First-principles data

According to LAK, Lu3Os in Pnma (r2SCAN structure, axes c < a < b) has an areal ballistic conductance for transport normal to the (111) plane of 0.212 ×10¹⁵ S/m².
At the rev-vdW-DF2 level, Mo–I bond cleavage (MoI* → Mo* + I*) on the Si termination of hexagonal MoSi2(10-11) (remark: the surface itself rearranges; the saddle is mainly another motion than the bond's breaking) shows a stretched Mo-I bond length in the TS geometry (bond breaking) of 2.76 Å, a rigid-slab imaginary frequency at the first-order saddle point, given as a positive number of 18 cm^-1, a net QTAIM charge on the adsorbate in the transition state of -0.12 e and a ΔZPE‡ (forward) of -0.01 eV.
According to LAK on r²SCAN geometries, an H atom (neighbours Ga at 1.59 Å (which has 4 O), Zn at 1.91 Å (3 O); nearest O at 2.83 and 2.83 Å) at an O vacancy holding one H (charge 0; as H on metal; the missing O was bonded to 2 Ga and 1 Zn; nearest metals Ga at 1.9 Å, Ga at 1.9 Å, Zn at 2.0 Å, Ga at 3.6 Å and Ga at 3.6 Å) in amorphous Ga-Zn-O with Ga:Zn = 1:1 (remark: not checked against measurements; a learned potential made the glass; it may ionize in a larger cell; this form is never the stable one in HSE06) has a Fermi contact term of the ¹H hyperfine interaction of 52.8 MHz, a ¹H hyperfine interaction along the principal axis of weakest coupling of 43.6 MHz, a middle eigenvalue of the ¹H hyperfine matrix (ordered by magnitude) of 45.6 MHz and an A_max(¹H) (hyperfine principal value of largest magnitude) of 69.2 MHz.
According to rev-vdW-DF2, an R-type MoS2 homobilayer switching from AbA BcB to AbA CaC stacking by interlayer sliding (under 2 GPa of vertical compressive stress, atomic planes lettered upward, capitals mark anions) (remark: not checked against measurements; sensitive to the choice of valence shells) has a potential energy barrier for sliding one layer over the other of 28.26 meV per unit cell, an interlayer slip barrier per unit interface area of 3.262 meV Å⁻² and an interlayer shear strength of 900 MPa.
According to RPBE//rev-vdW-DF2, an adlayer of TaCp on Al-terminated Al3Ta(110) (slab area 1.86 × 10⁻¹⁴ cm² per cell) (remark: not checked against measurements) has an E_f per adsorbate at 0.5 nm⁻² (average, referenced to Ta(s), CH4(g) and H2(g)) of 5.99 eV, an E_f per adsorbate at 1.1 nm⁻² (average, referenced to Ta(s), CH4(g) and H2(g)) of 5.78 eV, an E_f per adsorbate at 2.7 nm⁻² (average, referenced to Ta(s), CH4(g) and H2(g)) of 6.09 eV and an E_f per adsorbate at 4.3 nm⁻² (average, referenced to Ta(s), CH4(g) and H2(g)) of 6.86 eV.
According to r²SCAN+rVV10, the reaction Si-C + NH3 → Si-NH2 + H-C of one molecule with one Si-C bond in amorphous SiOCN containing 11 atomic percent hydrogen (modeled as Si40O40N18C10H14) (at one 1.86 Å bond picked as typical, with the attacked Si bonded to 2 O, 1 N and 1 C, and the leaving C to 2 H and 2 Si at angles of 109°, 110° and 112° to the bond, in the product) (remark: the glass is a bond-switching model) has a separation between the Si under attack and the departing C of 3.11 Å, a d(Si–N) between the attacked atom and the N from the molecule of 1.70 Å, a distance of the transferred hydrogen atom from the molecule's nitrogen atom of 2.42 Å and an interatomic distance between the departing C and the migrating H of 1.09 Å.
At the HSE06 on r²SCAN geometries level, crystalline Si3Ge (P-4m2) with 7.5×10²⁰ cm⁻³ of Sn impurities at 2.08% Si-site occupancy (ordered alloy, periodic array of neutral dopants, site beside 2 Si and 2 Ge, at the undoped r2SCAN lattice, site symmetry mm2, no spin-orbit coupling) (remark: this method missed its lab check; another form is close in energy, and other methods may prefer it) shows a calculated Δ(E_C − E_V) on doping for the host-like band edges of -0.029 eV.
According to scalar-relativistic r²SCAN, a two-atom system of uncharged Ne and Re in free space (lowest state identified, negative values mean the rhenium end is negative) has a μ(R = 1.2 Å) of -3.44 D, a μ(R = 1.3 Å) of -2.84 D, a μ(R = 1.4 Å) of -2.43 D, a μ(R = 1.5 Å) of -2.15 D, a μ(R = 1.6 Å) of -1.96 D and a μ(R = 1.8 Å) of -3.18 D.
At the r²SCAN+rVV10 level, Cl/Al(100) with 6.3 Cl atoms nm⁻² adsorbed on the originally clean surface (periodic surface cell, 1.27 nm² in area) (remark: a rebuilt layer, which a real surface needn't reach) shows a Bader charge before modification (mean), lifted surface Al bonded to 1 added Cl of 0.00 e.
According to hybrid DFT (HSE06), a substitutional nitrogen impurity (N_O) in amorphous In-Ga-Zn-O of composition In:Ga:Zn = 1:3:2 (for E_F at the conduction band minimum and ½N2 and ½O2 reservoirs, at the oxygen site formerly bound to gallium at 1.82 and 1.88 Å and zinc at 1.94 Å) (remark: a learned potential made the glass; not checked against measurements, and a related check on crystals missed; a single hole may be bound too weakly; one site in one model) has a charged-state formation energy (q = 0) of 4.66 eV.
At the ωB97M-V/SMD//B3LYP-D4 level, the aqueous cleavage of the Si-N bond of Si(NH2)3-NHSiH3 (a cluster model of silicon nitride) by HO2⁻ (keeping its O-O bond) (microsolvated by 3 extra waters, 1 mol/L etchant, associative route) (remark: this method missed its lab check; the change with temperature is unreliable; ωB97M-V's Si-N barriers are far below those from measured etch rates) shows a Gibbs free energy barrier at 80 °C (largest rise from the reactants or any preceding minimum) of 74.8 kJ/mol and a log10 of the pseudo-first-order Eyring rate constant per bond in s⁻¹ at 80 °C and 1 mol/L etchant of 1.8.
At the rev-vdW-DF2 level, the reaction Al(CH3)I* → AlI* + CH3* on Al-terminated Al3Ti(110) (remark: this method missed its lab check; the top lies below the separated reactants or products) shows a forward activation barrier from the adsorbed reactant of 0.46 eV.
At the CCSD(T)//ωB97X-D3(BJ) level, the process InF(OH)2(g) + e⁻ → In(OH)2(g) + F⁺(g) + 2e⁻ (remark: not checked against measurements) shows a 0 K thermochemical threshold energy of 21.98 eV.
At the binary-encounter-Bethe (BEB) theory on Hartree-Fock orbitals with an ωB97M-V threshold level, gaseous InMe2(NiPr2) (name: (diisopropylamido)dimethylindium) (remark: not checked against measurements) shows a Maxwellian electron-impact ionization rate coefficient at T_e = 2 eV of 9.7e-16 m³/s, a Maxwellian electron-impact ionization rate coefficient at T_e = 3 eV of 6.3e-15 m³/s, a Maxwellian electron-impact ionization rate coefficient at T_e = 5 eV of 3.7e-14 m³/s and a Maxwellian electron-impact ionization rate coefficient at T_e = 10 eV of 1.9e-13 m³/s.
At the PBE0-D3(BJ)/SMD//B3LYP-D4 level, the aqueous cleavage of the Ga-O bond of Ga(OH)2(H2O)-OGa(OH)2(H2O) (a cluster model of Ga2O3) by water (3 further explicit waters, in pure water, hydrolysis) (remark: this method missed its lab check; the metal has fewer neighbors than in many solids, so may react far more easily than its film; the metal may hold too few waters; ωB97M-V's barriers on metals are below measured ones; forms with a further bridge, which can be much lower, were left out) shows a Gibbs free energy barrier at 25 °C (largest rise from the reactants or any preceding minimum) of 36.2 kJ/mol and a decadic logarithm of the Eyring–Polanyi rate per bond in s⁻¹ at 25 °C in neat water of 6.5.
According to r²SCAN on r²SCAN+rVV10 geometries, an S atom (in F4S, which has no bond to the surface; bonded to 4 F) of reacted SF6 (split into F4S (with no bond to the surface) and 2 × F (on Ti)) on TiN(111) with a complete O monolayer at the would-be N positions and 1/3 ML of H bound to O (surface concentration Γ = 1.08 nm⁻²) (remark: an idealized termination; other products may be lower) has a net Bader charge of the sulfur atom in the ground state of 2.58 e.